{"formula": "tetragonal Au₂Ag₂SnBi", "sg": "I4mm", "case": "neutral Au(Bi), 30 atoms per supercell, pure elements as reference", "xc": "MACE-MPA-0 (machine-learned potential)", "formation energy [eV]": 0.34}
{"formula": "rhombohedral MgSc₄Ir₂Cu", "sg": "R3̄m", "case": "neutral Ir(Sc) (next to 1 Cu, 4 Ir, 3 Mg and 6 Sc), 32 atoms per supercell, pure elements as reference", "xc": "PET-OMAD-S (machine-learned potential)", "formation energy [eV]": 0.66}
{"formula": "rhombohedral SrMg₂ScAu₄", "sg": "R3̄m", "case": "neutral V(Sr), 32 atoms per supercell, pure elements as reference", "xc": "PET-MAD-S 1.6 (machine-learned potential)", "formation energy [eV]": 3.36}
{"formula": "monoclinic KV₅S₈", "sg": "C2/m", "case": "neutral Vac(S) (site 1 of 4), 28 atoms per supercell, pure elements as reference", "xc": "r2SCAN meta-GGA", "formation energy [eV]": 2.74}
{"formula": "cubic PtZn₃", "sg": "Pm3̄m", "case": "neutral Hᵢ, supercell of 32 atoms, under platinum-rich conditions", "xc": "HSE06 hybrid DFT", "remark": "doubtful: it includes the strain energy of another functional's geometry", "formation energy [eV]": 0.86}
{"formula": "ZrWMoS6", "case": "neutral S vacancy (next to 1 Mo and 2 Zr) in a sheet, 27-atom cell, from the pure elements", "xc": "mBEEF", "remark": "doubtful: it includes the strain energy of another functional's geometry", "formation energy [eV]": 2.20}
{"formula": "monoclinic ordered PbSe₀.₂₅Te₀.₇₅", "sg": "C2/m", "case": "neutral V(Pb) (site 2 of 5), 48 atoms per supercell, pure elements as reference", "xc": "r²SCAN+rVV10", "remark": "doubtful: it includes the strain energy of another functional's geometry", "formation energy [eV]": 2.43}
{"formula": "orthorhombic Zr₃GaO", "sg": "Cmcm", "case": "neutral V(Ga), 30 atoms per supercell, pure elements as reference", "xc": "HSE06 hybrid DFT", "remark": "doubtful: it includes the strain energy of another functional's geometry", "formation energy [eV]": 3.15}
{"formula": "monoclinic Sc₆SnSe₅", "sg": "C2/m", "case": "neutral V(Se) (site 3 of 3), 36 atoms per supercell, pure elements as reference", "xc": "GGA-PBEsol", "formation energy [eV]": 3.79}
{"formula": "Mo5Ag2", "sg": "I4/mmm", "case": "neutral Ag vacancy, 35-atom cell, Ag-rich", "xc": "PET-MAD-S 1.6 (machine-learned potential)", "formation energy [eV]": 1.26}
{"formula": "monoclinic ordered Cd₀.₂Hg₀.₄Zn₀.₄Te", "sg": "Cm", "case": "neutral V(Hg) (site 1 of 2), 30 atoms per supercell, pure elements as reference", "xc": "DFT-LDA", "remark": "doubtful: it includes the strain energy of another functional's geometry", "formation energy [eV]": 1.51}
{"formula": "orthorhombic Sr₂Au₃Bi", "sg": "Fmmm", "case": "neutral V(Au) (site 2 of 2), 36 atoms per supercell, pure elements as reference", "xc": "PET-OMAD-S (machine-learned potential)", "formation energy [eV]": 0.88}